Computed values

[PBEsol] Hf2ZrCoCu2Al3 (010) (Amm2), 16.7-Å-thick slab: theoretical VBM–CBM gap = 0.0 eV
[SevenNet-0 (machine-learned potential)] ThSi2-type yttrium disilicide, lutetium-on-yttrium substitution (Lu_Y), 1 out of 10: substitution energy = 0.3 eV
[r²SCAN] VNiGe (010) (P2_1/m), 6.1-Å-thick slab: N(E) within ~0.2 eV of E_F = 0.902 states/eV per atom
[HSE06] Si4CGe3 (C2), arsenic-on-germanium substitution (As_Ge) (site 3 of 3), 1 out of 24: theoretical maximum gap around the Fermi energy = 0.827 eV, theoretical E_gap (HOMO-LUMO) = 0.000 eV
[HSE06] CsRb4Br5 (Immm): lattice parameter a = 4.980 Å, b-axis length = 7.069 Å, c-axis length = 24.95 Å, volumetric mass density = 3.305 g/cm^3, mean NN distance = 3.488 Å, minimum nearest-neighbour distance = 3.467 Å
[mBEEF] MgMnC2O6 (R-3), neutral Mn vacancy, 40-atom cell: theoretical maximum gap around the Fermi energy = 1.541 eV, theoretical E_gap (HOMO-LUMO) = 0.000 eV
[HSE12s] MoAl5 (P6_322), beryllium-on-aluminum substitution (Be_Al) (site 1 of 3), 1 out of 40: N(E) within ~0.4 eV of E_F = 0.151 states/eV per atom
[HSE06] W2Ga2Al7, film with its surfaces parallel to the (010) planes, ≈12-Å-thick layer, indices in the ordered crystal's lattice basis: N(E) within ~0.2 eV of E_F = 0.393 states/eV per atom